Rh6B2Sn5 (space group P-62m, no. 189), uniaxial [11-20] strain of +1.6% by DFT-PBEsol => average strain perpendicular to the loading direction -0.433 %
delafossite PtCoO2, uniaxial [0001] strain of +3% by DFT-PBEsol => average strain perpendicular to the loading direction -0.852 %
NiTeSe (space group P3m1, no. 156), uniaxial [0001] strain of +1% by DFT-PBEsol => average strain perpendicular to the loading direction -0.197 %
Ti2W2AlC3 (space group P3m1, no. 156), uniaxial [0001] strain of -1% by DFT-r2SCAN => average strain perpendicular to the loading direction 0.223 %
SnPbGe2 (space group R3m, no. 160), uniaxial [0001] strain of -0.5% by DFT-PBE => average strain perpendicular to the loading direction 0.107 %
ZrSnGeSi3N8 (space group R3m, no. 160), uniaxial [0001] strain of +1.2% by DFT-r2SCAN => average strain perpendicular to the loading direction -0.228 %
ordered Mg0.5Zn0.5O (space group R-3m, no. 166), uniaxial [0001] strain of +2.4% by DFT-PBE => average strain perpendicular to the loading direction -0.495 %
LaH2F (space group P6/mmm, no. 191), uniaxial [11-20] strain of -1% by DFT-PBEsol => average strain perpendicular to the loading direction 0.165 %
Ca2PI (space group R-3m, no. 166), uniaxial [11-20] strain of +2.4% by DFT-PBE => average strain perpendicular to the loading direction -0.555 %
Rb2Mg2SbBi (space group P4mm, no. 99), uniaxial [001] strain of -1% by DFT-PBE => average strain perpendicular to the loading direction 0.210 %
NiAs-type SnCu (space group P63/mmc), -1.5% uniaxial strain along [0001] by DFT-PBEsol => average strain perpendicular to the loading direction 0.403 %
ordered In0.5Ga0.25Al0.25P (space group R3m, no. 160), uniaxial [11-20] strain of -2.4% by DFT-PBE => average strain perpendicular to the loading direction 0.589 %
HfWN2 (space group P-6m2), -0.8% uniaxial strain along [0001] by DFT-PBE => average strain perpendicular to the loading direction 0.217 %
TiMoN2 (space group P-6m2, no. 187), uniaxial [0001] strain of +1% by DFT-PBE => average strain perpendicular to the loading direction -0.266 %
Y2O2Se (space group P-3m1, no. 164), uniaxial [0001] strain of -2% by DFT-PBE => average strain perpendicular to the loading direction 0.556 %
GaAlNAs (space group P3m1, no. 156), uniaxial [1-100] strain of +4.5% by DFT-PBEsol => average strain perpendicular to the loading direction -1.417 %
CaMg9Co2 (space group P6/mmm, no. 191), uniaxial [1-100] strain of -1.6% by DFT-PBEsol => average strain perpendicular to the loading direction 0.646 %
VMn3O8 (space group R-3m, no. 166), uniaxial [11-20] strain of +2.25% by PBE+D3(BJ) => average strain perpendicular to the loading direction -0.634 %
ordered LiTa0.5Nb0.5S3 (space group R-3, no. 148), uniaxial [0001] strain of -0.5% by DFT-PBEsol => average strain perpendicular to the loading direction 0.178 %
ZnSiO3 (space group R32), -3% uniaxial strain along [0001] by DFT-PBEsol => average strain perpendicular to the loading direction 0.633 %
α-quartz GeO2 (space group P3221), -1.5% uniaxial strain along [1-100] by DFT-PBEsol => average strain perpendicular to the loading direction 0.334 %
MgInAlO4 (space group R3m, no. 160), uniaxial [1-100] strain of +2% by DFT-PBE => average strain perpendicular to the loading direction -0.628 %
Sn3Pb3Si2 (space group P3m1, no. 156), uniaxial [1-100] strain of +1% by DFT-PBE => average strain perpendicular to the loading direction -0.240 %
ScIn2AlN4 (space group P4mm), +0.8% uniaxial strain along [110] by DFT-PBE => average strain perpendicular to the loading direction -0.244 %